Calculated properties

La6As2Se3S (C2/m) | r²SCAN+rVV10 | band centre from the Fermi level (filled shells, As 4p) -2.68 eV | electrons per atom (filled shells, Se 4p) 4.5 | band centre from the Fermi level (filled shells, Se 4p) -4.28 eV | electrons per atom (filled shells, S 3p) 4.5 | band centre from the Fermi level (filled shells, S 3p) -4.65 eV
La4SbTe3 (I4/mmm) | r²SCAN+rVV10 | band centre from the Fermi level (filled shells, Sb 5p) -2.56 eV | electrons per atom (filled shells, Te 5s) 1.6 | band centre from the Fermi level (filled shells, Te 5s) -12.22 eV | electrons per atom (filled shells, Te 5p) 4.4 | band centre from the Fermi level (filled shells, Te 5p) -3.98 eV
Y8SiP3Te4 (R-3m) | r²SCAN+rVV10 | band centre from the Fermi level (filled shells, Te 5s) -12.30 eV | electrons per atom (filled shells, Te 5p) 4.6 | band centre from the Fermi level (filled shells, Te 5p) -3.91 eV
Tl3Mn2VTe6 (C2/m) | r²SCAN+rVV10 | band centre from the Fermi level (filled shells, V 3d) -1.25 eV | electrons per atom (filled shells, Te 5s) 1.8 | band centre from the Fermi level (filled shells, Te 5s) -11.22 eV | electrons per atom (filled shells, Te 5p) 4.5 | band centre from the Fermi level (filled shells, Te 5p) -2.70 eV